Calculated properties

We ran HSE06 on AuMoTi2 (110) [No. 225] (11.1 Å thick) and found that its work function is 4.55 eV.
We ran r²SCAN on Ga substituting for Ni (next to 7 Al, 1 Cu and 6 Ni) in Ni6CuAl5 [C2/m] (1 in 12) (remark: doubtful) and found that its substitution energy is 1.26 eV.
We ran PBEsol on V_Zr⁰ (site 2 of 3) in Nb4Zr3N7 [No. 8] (relative to the pure elements, supercell of 42 atoms) and found that its defect formation energy is 2.87 eV.
When V substituting for Mg in rock-salt MgSe [Fm-3m] (1 in 16) is calculated with PBEsol, the calculated gap between filled and empty levels is 0.528 eV.
We ran r²SCAN on Ta_Hf (6-fold site) in Hf3Ge2 [No. 127] (Ta doping level: 16.7%) and found that its lattice constant a is 7.084 Å, its lattice constant c is 3.642 Å, its mean distance from the doped site to its 6 nearest neighbours is 2.751 Å and its change in volume per atom is -2.534 %.
We ran LAK on a neutral Mg-on-Zr antisite in Mg2ZrO4 [Fd-3m] (28-atom cell) and found that its net spin moment of the cell is 2 μB and its largest spin moment on one atom is 0.371 μB.
When a (110)-oriented film of ZnCuTi4 (about 10 Å thick, with nickel in place of the outermost copper) is calculated with HSE06, the calculated band gap is 0.00 eV.
When Al2Pd8Hf (001) [No. 71] (12.2 Å thick) is calculated with HISS, the calculated band gap is 0.00 eV.
We ran r2SCAN+D3(BJ) on a free-standing 2D crystal of NbZr3Se8 [No. 166] (2 ML) and found that its density of states within about 0.2 eV of the Fermi level is 0.383 states/eV per atom.
We ran PBEsol on Al4FeY (001) [No. 51] (6.7 Å thick) and found that its density of states within about 0.2 eV of the Fermi level is 0.827 states/eV per atom.
We ran HSE06 on Sn2PbRb2Se4 [No. 12] and found that its calculated band gap is 1.13 eV.
When PdPt2Ca4 [No. 166] is calculated with SOGGA11, the calculated band gap is 0.00 eV.
We ran r2SCAN+rVV10 on the (001) surface of CoPTe [P213] (11.5 Å film) and found that its calculated smallest direct gap is 0.241 eV.
When YLu2AlN [P4/mmm] is calculated with MGGAC, the reflectance at 589 nm is 53.03 %, the refractive index at 589 nm is 3.396, the extinction coefficient at 589 nm is 3.098, the refractive index at 193 nm is 1.341 and the extinction coefficient at 193 nm is 1.599.
When PtV2Mn3C2 [No. 8] is calculated with PBEsol, the longitudinal speed of sound in a polycrystal is 6.852 km/s, the transverse speed of sound in a polycrystal is 3.807 km/s and the elastic Debye temperature is 581.2 K.
We ran PBEsol on Cd_Mg (site 1 of 5) in YMg15 [No. 187] (substituted fraction x = 1/45) and found that its substitution energy is -0.25 eV.
When a neutral Se interstitial in MgZn7S4Se4 [P1] (32-atom cell, from the pure elements) is calculated with HSE06 (remark: doubtful: it includes the strain energy of another functional's geometry), the defect formation energy is 2.20 eV.
We ran r²SCAN on the (001) surface of TaW [P-1] (9.1 Å film) and found that its work function is 4.81 eV.
We ran PBEsol on Al_Zn in SnInZn [No. 216] (substituted fraction x = 1/8) and found that its density of states within about 0.4 eV of the Fermi level is 0.452 states/eV per atom.
We ran optPBE-vdW on a neutral Au-on-Mg antisite in MgAuF5 [P-1] (28-atom cell) and found that its net spin moment of the cell is 1.001 μB and its largest spin moment on one atom is 0.574 μB.
We ran TM on V_Cu⁰ in Cu3SrO4 [No. 223] (relative to the pure elements, supercell of 32 atoms) (remark: doubtful: it includes the strain energy of another functional's geometry) and found that its defect formation energy is 1.02 eV.
We ran PBEsol on Sn substituting for V in YVO4 [I41/amd] (1 in 6) and found that its net spin moment of the cell is 1.001 μB and its largest spin moment on one atom is 0.109 μB.
We ran r2SCAN+rVV10 on Hg_Al in D019 trititanium aluminide (substituted fraction x = 1/12) and found that its substitution energy is 1.01 eV.
We ran r²SCAN on ZrSc2N3 (10-10) [No. 164] (8.3 Å thick) and found that its mean distance to the nearest neighbour is 2.113 Å, its distance between the film's outermost nuclei is 6.936 Å and its shortest distance between two atoms is 2.010 Å.
When Au_Fe in Fe3Cr3GeAs2 [No. 157] (substituted fraction x = 1/9) is calculated with HSE06 (remark: doubtful: it relaxed to a cell whose proportions differ from the given one's by over 8%), the density of states within about 0.4 eV of the Fermi level is 0.208 states/eV per atom, the spin polarisation near the Fermi level is 45.46 %, the net spin moment of the cell is 53 μB and the largest spin moment on one atom is 3.683 μB.
We ran r²SCAN on V_Zn⁰ (site 3 of 3) in Zn3HgCd3S7 [No. 160] (cell size N_atoms = 42) and found that its mean outward shift of the defect site's first shell of neighbours is 0.107 Å and its largest shift of a host atom is 0.158 Å.
We ran PBEsol on Cl_Te in Pb3SeTe2 [No. 71] (Cl doping level: 10%) (remark: doubtful: the k-mesh, or the interpolation on it, may be too coarse) and found that its calculated widest gap near the Fermi level is 0.367 eV.
When InCdLiSe3 (010) [No. 8] (8.4 Å thick) is calculated with vdW-DF-C09, the ionization energy is 5.99 eV.
When a (100)-oriented film of SnLaMg2Ge (about 9 Å thick, with cadmium in place of the outermost magnesium) is calculated with PBEsol, the mean distance to the nearest neighbour is 2.803 Å, the height between the outermost atoms is 7.777 Å and the distance from a replaced site to the nearest atom of the rest of the film is 2.659 Å.
When MgCa2S3 [No. 71] is calculated with TASK, the median energy of the optical transitions is 8.373 eV.
When PdNiPt4Fe8 [No. 38] is calculated with SevenNet-l3i5 (machine-learned potential), the bulk modulus is 236 GPa.
We ran PBEsol on PtYbGe (001) [No. 62] (3.7 Å thick) and found that its work function is 2.93 eV.